At the DFT-HSE06 level, Cd7BeSeTe7 in No. 160 (remark: doubtful: it includes the strain energy of another functional's geometry) shows a formation energy of -0.55 eV per atom.
According to DFT-PBEsol, Ta3Mn7FeAl in No. 156 has a formation energy of -0.29 eV per atom.
According to WC, La2Pt3ZnSb4 in No. 115 (remark: doubtful: it includes the strain energy of another functional's geometry) has a formation energy of -0.71 eV per atom.
According to MS2, V6AgAu in No. 200 (remark: doubtful: it includes the strain energy of another functional's geometry) has a formation energy of 0.08 eV per atom.
According to r²SCAN-L, ZrTaAu8 in No. 65 (remark: doubtful: it includes the strain energy of another functional's geometry) has a formation energy of -0.12 eV per atom.
At the LAK level, Ba4RhAg3 in No. 166 (remark: doubtful: it includes the strain energy of another functional's geometry) shows a formation energy of -0.20 eV per atom.
At the PBEsol+D3(BJ) level, ZnHgSb in No. 186 (remark: doubtful: it includes the strain energy of another functional's geometry) shows a formation energy of 0.18 eV per atom.
At the DFT-HSE06 level, Co6NiSn2Si2 in No. 156 (remark: doubtful: it includes the strain energy of another functional's geometry) shows a formation energy of -0.09 eV per atom.
At the mBEEF level, MnIr3Al2 in P-3m1 shows a formation energy of -0.86 eV per atom.
At the r²SCAN+rVV10 level, Y2Cu4As5 in No. 139 shows a formation energy of -0.68 eV per atom.
At the DFT-r2SCAN level, CaCdSn in No. 194 shows a formation energy of -0.53 eV per atom.
At the DFT-PBEsol level, Nb3Sn2 in No. 127 shows a formation energy of 0.00 eV per atom.
At the PET-OMAD-S (machine-learned potential) level, Cs6RbKHg4P4 in No. 8 (remark: doubtful: it relaxed to a cell whose proportions differ from the given one's by over 8%) shows a formation energy of -0.23 eV per atom.
At the DFT (LDA) level, Ca2ScBiO6 in Fm-3m shows a formation energy of -2.63 eV per atom.
At the r²SCAN-L level, Hf2Ti2BiSb in No. 107 shows a formation energy of -0.29 eV per atom.
According to DFT (LDA), Hf2SnSSe5 in No. 8 (remark: doubtful: it includes the strain energy of another functional's geometry) has a formation energy of -0.98 eV per atom.
At the DFT-PBEsol level, SrCaPd2Sn4Si2 in No. 5 shows a formation energy of -0.40 eV per atom.
According to DFT-r2SCAN, P9Se4S2 in P-1 has a formation energy of 0.05 eV per atom.
At the DFT-PBEsol level, C5H10N2Te2 in No. 15 (remark: doubtful: it includes the strain energy of another functional's geometry) shows a formation energy of 0.00 eV per atom.
According to PET-MAD-S 1.6+D3(BJ) (machine-learned potential), FrK2AgAu2P2 in C2/m has a formation energy of -0.52 eV per atom.
According to DFT-PBEsol, YWO4 in No. 65 has a formation energy of -2.66 eV per atom.
At the MACE-MPA-0 (machine-learned potential) level, NaBi2 in No. 227 shows a formation energy of -0.12 eV per atom.
According to DFT-PBEsol, InGaAl4Bi2Sb4 in No. 8 has a formation energy of -0.03 eV per atom.
According to DFT-r2SCAN, TiAgCo2 in No. 123 (remark: doubtful) has a formation energy of 0.07 eV per atom.